With GGA-PBEsol, we obtain for KLa2NbO6 in R3 an energy at which optical absorption first reaches 10 per micrometre of 4.053 eV, a reflectivity R(λ = 589 nm) of 14.83 %, a 589 nm refractive index of 2.252, an imaginary part of the refractive index at 589 nm of 0.000, a 193 nm refractive index of 2.061 and an imaginary part of the refractive index at 193 nm of 1.043.

With HSE06, we obtain for CaZrNb$_{2}$O$_{8}$ in I$\bar{4}$m2 a theoretical energy gap of 4.81 eV.

Calculations on Ir5CoAl4 in P4/mmm with r²SCAN yield a N(E) within ~0.2 eV of E$_{F}$ of 0.270 states/eV per atom, a spin polarization near E$_{F}$ of -38.25 % and a highest spin moment of any atom of 2.276 μ_B.

With r²SCAN, we obtain for MgZn$_{4}$SSe$_{4}$ in R3m (+1.5% biaxial strain in the (10-10) plane) a volume of 23.1 A^3/atom.

Calculations on Sn$_{4}$Zn$_{2}$Se$_{5}$Te in P3m1 with HSE06 yield a theoretical minimum direct band gap of 1.081 eV.

With GGA-PBEsol, we obtain for Li2InGaSe4 in I-42m a lowest zone-center optical phonon frequency (negative if imaginary) of 47.46 1/cm.

Calculations on CrRhF6 in P-31c (on the lattice of CuRhF6) with r²SCAN yield a highest spin moment of any atom of 2.836 μ_B.

Calculations on Fe$_{2}$Co$_{2}$Ni in R3m (-1.2% biaxial strain in the (0001) plane) with TPSS yield a theoretical energy gap of 0.00 eV.

With r²SCAN, we obtain for Sc$_{3}$Au$_{2}$Ag in P4/mmm a formation energy from the elements of -0.69 eV atom⁻¹.

Calculations on FeB in Cmcm with GGA-PBEsol yield an element-resolved orbital moment for the most magnetic element of 0.029 μ_B.

With PET-OMat-S (machine-learned potential), we obtain for Ru$_{2}$AgNiAl$_{4}$ in P4mm a bulk modulus B$_{0}$ of 140 GPa.

With r2SCAN+rVV10, we obtain for Li$_{14}$MnCuO$_{9}$ in P3 (+3% biaxial strain in the (0001) plane) (remark: doubtful: the cells may be in different spin or electronic states, so their differences needn't come from the stated change) a N(E) within ~0.4 eV of E$_{F}$ of 0.197 states/eV per atom, a spin polarization near E$_{F}$ of 17.95 % and a highest spin moment of any atom of 3.771 μ_B.

Calculations on SnO$_{2}$ in Pbca with HSE06 yield a theoretical minimum direct band gap of 3.021 eV. Measurements on SnO2 (P42/mnm) find a band gap of 3.5 eV (n-type electrode).

With rVV10, we obtain for Zr$_{2}$Al$_{3}$ in Fdd2 (-1% biaxial strain in the (001) plane) a volume of 18.5 A^3/atom.

With SCAN, we obtain for Ti$_{3}$Ru in Fm$\bar{3}$m a net magnetic moment μ of 0.75 Bohr magnetons per atom.

With HSE06+BSE, we obtain for BeNa$_{2}$F$_{4}$ in I$\bar{4}$2m a lowest direct exciton binding energy of 1.960 eV, a lowest bright exciton energy of 7.457 eV and a BSE refractive index at 589 nm of 1.387.

Calculations on Rh$_{6}$CoPt in Cmmm with HSE06 yield a net magnetic moment μ of 0.60 Bohr magnetons per atom.

Calculations on CoMnNi$_{4}$ in Pm with PET-OMat-S (machine-learned potential) yield a bulk modulus B$_{0}$ of 141 GPa.

With HSE06, we obtain for Sr$_{2}$LuFeO$_{6}$ in Fm$\bar{3}$m (-2% biaxial strain in the (001) plane) (remark: not the ground state) a theoretical energy gap of 1.67 eV.

With MACE-MPA-0 (machine-learned potential), we obtain for Ag$_{2}$CdCl$_{4}$ in C2/m a lowest zone-center optical phonon frequency (negative if imaginary) of 31.97 1/cm.

Calculations on Ta3Ag in Cmmm (at 8 GPa) with sX-LDA yield a N(E) within ~0.2 eV of E$_{F}$ of 0.605 states/eV per atom and an average v$_{F}$ of 5.200 10⁵ m/s.

With r2SCAN-L, we obtain for FePdAs in P4/nmm a volume of 14.3 A^3/atom.

With B1WC, we obtain for CdHgSe$_{2}$ in I$\bar{4}$2d a theoretical minimum direct band gap of 0.599 eV.

Calculations on In$_{2}$Sb$_{2}$Se$_{3}$Te$_{3}$ in P2/m with r2SCAN+D3(BJ) yield a formation energy from the elements of -0.33 eV atom⁻¹.

Calculations on MgY$_{2}$Ni$_{4}$Si$_{3}$ in P$\bar{4}$m2 (+1% biaxial strain in the (110) plane) with LDA yield a N(E) within ~0.2 eV of E$_{F}$ of 0.668 states/eV per atom.

Calculations on Sr$_{4}$AgCu$_{3}$ in Pmm2 (+1% uniaxial strain along [100], other dimensions held) with r²SCAN yield a nearest-neighbor distance averaged over all atoms of 2.898 Å, a minimum distance from Cu to its nearest neighbors of 2.528 Å and a first-shell Cu bond distance (max.) of 2.671 Å.

With B1WC, we obtain for CuAlTe2 in Pmn21 (remark: doubtful) a theoretical minimum direct band gap of 1.148 eV. Experiment gives CuAlTe2 (I-42d) a band gap of 2.06 eV (approximate).

Calculations on CaCdC$_{2}$O$_{6}$ in R$\bar{3}$ (on the lattice of CaMgC2O6) with MS1 yield a hole effective mass (harmonic mean over directions) of 1.781 m0.

Calculations on ScGaN$_{2}$ in R$\bar{3}$m (on the lattice of InGaN2) with r²SCAN yield a nearest-neighbor distance averaged over all atoms of 2.211 Å and an average Sc-site bond length (6 nearest neighbors) of 2.258 Å.

With HSE06+D3, we obtain for Zr$_{2}$Se$_{3}$Te in C2/m (+1% uniaxial strain along [010]) a theoretical energy gap of 0.52 eV.

With LDA, we obtain for Ga$_{2}$Mg$_{5}$Bi in I4/mmm (+0.8% biaxial strain in the (001) plane) a N(E) within ~0.2 eV of E$_{F}$ of 0.405 states/eV per atom.

Calculations on Ac$_{2}$HfN$_{2}$S$_{2}$ in I4/mmm with SevenNet-l3i5+D3(BJ) (machine-learned potential) yield a volume of 19.3 A^3/atom.